Simulation summary

Compound; Space group; System; Method; Result
bcc columbium; -; +0.75% strain applied along the [001] axis; BLYP; "ρλ perpendicular to the c-axis 3.991 10⁻¹⁶ Ω m²; c-axis resistivity–mean free path product 4.026 10⁻¹⁶ Ω m²; strain energy 0.332 meV per atom; uniaxial stress σ (positive in tension) 0.941 GPa"
rock salt titanium(III) nitride; Fm-3m, cubic; (001) biaxial strain, ε = +1%; r²SCAN+D3(BJ); "ρλ perpendicular to the c-axis 6.097 10⁻¹⁶ Ω m²; c-axis resistivity–mean free path product 5.961 10⁻¹⁶ Ω m²; strain energy 4.250 meV per atom; avg. in-plane stress (+ = tension) 6.938 GPa"
ScAuAg; I4mm, tetragonal; -; r2SCAN meta-GGA; "ρλ perpendicular to the c-axis 16.00 10⁻¹⁶ Ω m²; c-axis resistivity–mean free path product 17.91 10⁻¹⁶ Ω m²"
CaAu2GaAl; I-4m2, tetragonal; -; DFT (PBEsol); "ρλ perpendicular to the c-axis 9.046 10⁻¹⁶ Ω m²; c-axis resistivity–mean free path product 13.21 10⁻¹⁶ Ω m²; Poisson's ratio from the Hill-averaged bulk and shear moduli 0.408"